{"formula": "ordered AlSb0.25As0.75", "sg": "P3m1, no. 156", "xc": "r²SCAN", "ΔHf [eV per atom]": -0.50}
{"formula": "YSc2AlN4", "sg": "I4/mmm, no. 139", "xc": "vdW-DF", "remark": "doubtful: it includes the strain energy of another functional's geometry", "ΔHf [eV per atom]": -1.80}
{"formula": "TmGdFe8B2", "sg": "P6/mmm, no. 191", "xc": "PBE+U", "ΔHf [eV per atom]": -0.23}
{"formula": "4H-SiC", "case": "started as P63mc", "xc": "GGA-PBEsol", "ΔHf [eV per atom]": -0.27, "lab value": "formation enthalpy -66.6 kJ/mol, or -0.345 eV/atom (4H)"}
{"formula": "BiTaSe4", "sg": "P-6m2, no. 187", "xc": "PBE+D3(BJ)", "ΔHf [eV per atom]": -0.32}
{"formula": "BaMg2Sb2", "sg": "P-3m1", "xc": "r²SCAN", "remark": "doubtful: it includes the strain energy of another functional's geometry", "ΔHf [eV per atom]": -0.95}
{"formula": "Na4Cd2CS2", "sg": "P4/mmm, no. 123", "xc": "r²SCAN", "ΔHf [eV per atom]": -0.17}
{"formula": "CdHgZnSe3", "sg": "P3m1, no. 156", "xc": "r2SCAN+D3(BJ)", "remark": "doubtful: it includes the strain energy of another functional's geometry", "ΔHf [eV per atom]": -0.58}